Simulation summary

We ran HSE06-D3(BJ)//r2SCAN+rVV10 on the reaction N-H* + HfCpCl3 → N-Hf(C5H5)Cl2* + HCl (HfCpCl3 = trichloro(cyclopentadienyl)hafnium) on amorphous Si3N4 with 4.3 NH2 and 4.3 NH per nm² (1.16 nm² cell) (remark: not checked against measurements; its edge-sharing tetrahedra may be unusually reactive; one patch of a glass that a learned potential made; the slab has a lower form) and found that its reaction energy between isolated reactants and isolated products is -0.48 eV.